Compound; System; Theory; Mean electron effective mass [electron masses]
indium monoselenide; two-dimensional (2D) nanosheet, +1.6% uniaxial strain along the shortest lattice vector; r2SCAN; 0.19